DFT results

HfSc$_{2}$CaS$_{6}$ in R3; r2SCAN meta-GGA; maximum longitudinal piezoelectric modulus e: 0.26 C/m2; maximum longitudinal piezoelectric strain constant: 3.6 pC/N; maximum shear piezoelectric charge constant: 6.7 pC/N; hydrostatic charge coefficient d$_{h}$ (absolute value): 0.2 pC/N; maximum longitudinal g coefficient: 21.1 mV m/N; (k_t²)_max: 0.3 %
Sn$_{3}$As$_{4}$ in P-43m; r2SCAN+rVV10 and r2SCAN; maximum longitudinal piezoelectric modulus e: 0.34 C/m2; maximum longitudinal piezoelectric strain constant: 4.9 pC/N; maximum shear piezoelectric charge constant: 8.6 pC/N; hydrostatic charge coefficient d$_{h}$ (absolute value): 0.0 pC/N; maximum longitudinal g coefficient: 31.8 mV m/N; (k_t²)_max: 0.8 %
NbBaO$_{2}$N in P4mm; r2SCAN meta-GGA; maximum longitudinal piezoelectric modulus e: 2.83 C/m2; maximum longitudinal piezoelectric strain constant: 62.2 pC/N; maximum shear piezoelectric charge constant: 52.8 pC/N; hydrostatic charge coefficient d$_{h}$ (absolute value): 38.7 pC/N; maximum longitudinal g coefficient: 208 mV m/N; (k_t²)_max: 42.6 %
beta1-ThK$_{2}$F$_{6}$; r2SCAN meta-GGA; maximum longitudinal piezoelectric modulus e: 0.25 C/m2; maximum longitudinal piezoelectric strain constant: 7.0 pC/N; maximum shear piezoelectric charge constant: 14.1 pC/N; hydrostatic charge coefficient d$_{h}$ (absolute value): 0.0 pC/N; maximum longitudinal g coefficient: 127 mV m/N; (k_t²)_max: 1.6 %
AuCaBaSb in F-43m; r2SCAN+rVV10 and r2SCAN; maximum longitudinal piezoelectric modulus e: 0.19 C/m2; hydrostatic charge coefficient d$_{h}$ (absolute value): 0.0 pC/N; (k_t²)_max: 0.2 %; highest transverse thin-film piezoelectric coefficient e$_{31}$,f: 0.29 C/m2; maximum thin-film energy harvesting figure of merit: 0.29 GPa
yttrium molybdate in P-42$_{1}$m; r2SCAN meta-GGA; maximum longitudinal piezoelectric modulus e: 0.13 C/m2; maximum longitudinal piezoelectric strain constant: 2.1 pC/N; maximum shear piezoelectric charge constant: 5.4 pC/N; hydrostatic charge coefficient d$_{h}$ (absolute value): 0.0 pC/N; maximum longitudinal g coefficient: 28.9 mV m/N; (k_t²)_max: 0.2 %
BOS in P1; r2SCAN+rVV10 and r2SCAN; maximum longitudinal piezoelectric modulus e: 0.19 C/m2; (k_t²)_max: 5.9 %; highest transverse thin-film piezoelectric coefficient e$_{31}$,f: 0.50 C/m2
BaSiB$_{2}$Se$_{6}$ in P1; r2SCAN meta-GGA; maximum longitudinal piezoelectric modulus e: 0.60 C/m2; maximum longitudinal piezoelectric strain constant: 12.4 pC/N; maximum shear piezoelectric charge constant: 24.6 pC/N; hydrostatic charge coefficient d$_{h}$ (absolute value): 5.3 pC/N; maximum longitudinal g coefficient: 123 mV m/N; (k_t²)_max: 3.9 %